Computed values

[r²SCAN+U+rVV10] Ni7VO16 (#164) (remark: the magnetic order is undecided): magnetic moment per atom = 0.04 μ_B/atom